DFT results

## amorphous hafnium niobium oxide (Nb/(Hf+Nb) = 0.12)
r2SCAN+rVV10 results
remark: a learned potential made the glass
density (d): 8.932 g cm⁻³
Young's modulus of elasticity: 142 GPa
avg. CN of cations: 6.44
mean bond length: 2.098 Å
energy of formation: -3.61 eV atom⁻¹

## amorphous Si–Te (34 at.% Si and 66 at.% Te)
r2SCAN+rVV10 results
remark: a learned potential made the glass
density (d): 4.394 g cm⁻³
Young's modulus of elasticity: 18.9 GPa
average coordination number: 2.70
mean bond length: 2.540 Å
energy of formation: 0.0201 eV atom⁻¹

## amorphous As–Sb–Te–Se (10 at.% As, 24 at.% Sb, 58 at.% Te and 8 at.% Se)
r2SCAN with HSE06's shift results
remark: a learned potential made the glass; this method failed a lab check: Tauc gap, between like materials
theoretical Tauc bandgap E<sub>g</sub>: 0.614 eV

## amorphous Si-Al-O-N (cation ratio Si:Al = 60:40, N/(N+O) = 0.28)
r2SCAN+rVV10 results
remark: a learned potential made the glass
density (d): 2.775 g cm⁻³
Young's modulus of elasticity: 137 GPa
avg. CN of cations: 4.11
mean bond length: 1.730 Å
energy of formation: -2.44 eV atom⁻¹